Simulation summary

| formula | symmetry | system | experiment | functional | remark | result |
|---|---|---|---|---|---|---|
| Mg5Zn3O8 | P3m1 | - | - | DFT (r2SCAN) | - | unit cell dimension a 3.471 Å; lattice parameter c 17.02 Å |
| SiGe | Pnnm | As substituting for Ge, 1 in 16 | Si0.5Ge0.5 (alloy, amorphous): optical gap 1.43 eV (film, hydrogenated a-Si,Ge:H, about 50 at.% Ge, magnetron sputtered, Tauc plot) | hybrid DFT (HSE06) | - | calculated largest energy gap near the Fermi level 0.991 eV; calculated HOMO-LUMO gap 0.000 eV |
| Ti8C5 | R-3m | Rh substituting for Ti (3-fold site), 1 in 16 | - | DFT (LDA) | - | density of states N(E) averaged over approximately E$_F$ ± 0.4 eV 0.532 states/eV per atom |
| Ga$_4$SeS$_3$ | C2/m | lead-for-gallium substitution (site 4 of 4), sublattice concentration 1/24 | - | r²SCAN+D3(BJ) | - | unit cell dimension a 15.88 Å; b 3.658 Å; lattice parameter c 12.68 Å; ⟨d$_{NN}$⟩ (dopant site, 4-fold coordination) 2.718 Å; relative change in volume per atom 1.874 % |
| In$_2$AlAs$_2$Sb | I-4m2 | - | - | hybrid DFT (HSE06) | - | calculated min. direct gap 0.717 eV |
| Ta$_{15}$W | Pm-3m | zirconium-for-tantalum substitution (site 1 of 4), sublattice concentration 1/30 | - | DFT (PBEsol) | - | substitution energy 0.38 eV |
| GaAl$_5$Sb$_6$ | R3 | neutral hydrogen interstitial, supercell size: 48 atoms | - | mTASK | - | calculated largest energy gap near the Fermi level 1.666 eV; calculated HOMO-LUMO gap 0.000 eV |
| Pt$_4$AuSn | P2$_1$/m | (001) surface, 6.9 Å slab | - | DFT (PBEsol) | - | density of states N(E) averaged over approximately E$_F$ ± 0.2 eV 0.944 states/eV per atom |
| In$_2$Al | Fddd | neutral vacant indium site (13-fold site), In-rich limit, 36-atom supercell | - | hybrid DFT (HSE06) | doubtful: it includes the strain energy of another functional's geometry | formation enthalpy 0.50 eV |
| CsRbCd$_2$Sb$_2$ | P4mm | - | - | DFT (PBEsol) | - | density of states N(E) averaged over approximately E$_F$ ± 0.4 eV 0.110 states/eV per atom |
| ScHfAg | Pnma | (001) surface, 12.1 Å slab | - | DFT (r2SCAN) | - | work function Φ 3.77 eV |
| Sc$_3$Ru$_3$BP$_2$ | P-62m | (10-10) surface, 5.6 Å slab | - | DFT (r2SCAN) | - | work function Φ 3.58 eV |
| Cu$_6$Zn$_5$Ge | P2/m | - | - | vdW-DF3-opt1 | doubtful: it includes the strain energy of another functional's geometry | ΔE$_f$ -0.05 eV/atom |
| Zr$_4$SnSe$_{10}$ | - | 2D sheet | - | r²SCAN+rVV10+SOC | - | IP 6.00 eV |
| SrNiO3 | P63mc | (10-10) surface, 13.9 Å film | - | DFT (r2SCAN) | - | IP 4.47 eV |
| ScNi$_2$P$_2$ | I4/mmm | (100) surface, 7.4 Å slab | - | vdW-DF-cx | - | density of states N(E) averaged over approximately E$_F$ ± 0.2 eV 0.534 states/eV per atom |